DFT results

With DFT (r2SCAN), we obtain for La2Pd6Ga (space group No. 166) an elastic tensor component C11 of 171 GPa, an elastic tensor component C12 of 82.6 GPa, an elastic tensor component C13 of 98.9 GPa, an elastic tensor component C33 of 152 GPa, an elastic tensor component C44 of 32.3 GPa and an elastic tensor component C14 of -4.0 GPa.

With r2SCAN+U shifted to the HSE06 gap, we obtain for alpha-cobalt metavanadate (space group No. 12) a refractive index nb at 589 nm of 2.42, a refractive index n for 589 nm light polarised normal to (001) of 2.42 and a refractive index at 589 nm for light polarized along a of 2.71.

With r2SCAN+rVV10 shifted to the HSE06 gap, we obtain for BiBr2Cl (space group No. 12) a refractive index in the long-wavelength limit of 2.19, an optical dielectric constant of 4.82, an index of refraction at 589 nm of 2.31, a birefringence Δn at long wavelengths of 0.122, a birefringence value (Δn) at λ = 589 nm of 0.155 and a reciprocal dispersive power of 14.

Calculations on C18H14OS2 (space group No. 2) with r2SCAN+rVV10 yield a hole effective mass at 4° from the a axis of 1.8 mₑ, a hole effective mass along a direction 11° from [01−1] of 19 mₑ and a hole effective mass along a direction 6° from [1−1−1] of 22 mₑ.